{"formula": "tetragonal SnO", "case": "vacancy-H pair (V(Sn)–H(i)), charge -1, C1 but nearly Cs symmetry, local vibrational mode: the highest of 3, mainly a stretch of O-H", "xc": "RPBE at r²SCAN's lattice", "harmonic wavenumber [cm-1]": 3571}